First-principles data

HSE06 hybrid DFT gives Bi on Al's site in GaAl7N8 (space group Cm) (an ordered alloy, on the 4b site with 4 N neighbours at a mean 1.89 Å) a distance from the Bi atom to its nearest neighbour, N (charge +2) of 2.06 Å, a displacement of the Bi atom from the lattice site (charge +2) of 0.01 Å, a distance from the Bi atom to its nearest neighbour, N (charge +1) of 2.15 Å, a displacement of the Bi atom from the lattice site (charge +1) of 0.02 Å, a distance from the Bi atom to its nearest neighbour, N (charge 0) of 2.21 Å and a displacement of the Bi atom from the lattice site (charge 0) of 0.09 Å.